DFT results

compound, case, theory, remark, result
reaction Ru(C2H5)Cp(CO)2* → Ru(C2H5)Cp(CO)* + CO* on Ru(0001) precovered with 3.8 NH per nm², simulation cell of 1.59 nm² in the surface plane, optB88-vdW//rev-vdW-DF2, the same calculation in rev-vdW-DF2 missed its lab check on clean surfaces' barriers, "forward barrier E_a,fwd, referenced to the adsorbed reactant 0.37 eV; energy of the activated complex relative to the reactant in the gas phase -1.88 eV; difference in gas-referenced transition-state energy between the covered and clean surfaces (covered − clean) 0.71 eV"
elementary step Mo(CO)₂(NO)* + * → Mo(CO)(NO)* + CO* on Mo(321), -, r2SCAN+rVV10//rev-vdW-DF2, the same calculation in rev-vdW-DF2 missed its lab check; the saddle has no imaginary mode on a rigid slab, "forward barrier E_a,fwd, referenced to the adsorbed reactant 0.55 eV"
the reaction cyclo[C(O)CCHCHCCHCHCH2]* → CCHCHCCHCHCH2CO* on Rh(211), -, optB88-vdW//rev-vdW-DF2, the same calculation in rev-vdW-DF2 missed its lab check, "forward barrier E_a,fwd, referenced to the adsorbed reactant 0.35 eV"